Task: estimate the transition-state theory on optB88-vdW//r2SCAN+rVV10 result for the reaction C6H4N3* + H* → benzotriazole at a full inhibitor layer of benzotriazole (bound by benzotriazole + OH* → C6H4N3* + H2O; 4.2 per nm²) on a-HfO₂ slab with 6.7 surface OH per nm² (cell footprint 1.19 nm²) (remark: r2SCAN+rVV10 missed its lab check on layers' densities and losses; one patch of a glass that a learned potential made).
Answer: forward activation energy from the Arrhenius equation at 250 °C 0.27 eV, common logarithm of the forward-reaction rate coefficient in s⁻¹ at 250 °C 9.8, log10 of the rate constant of the reverse reaction in s⁻¹ at 250 °C 11.4, Arrhenius activation energy for desorption of the gaseous product at 250 °C 1.27 eV and log10 k_des (k_des in s⁻¹) for the gaseous product at 250 °C 5.2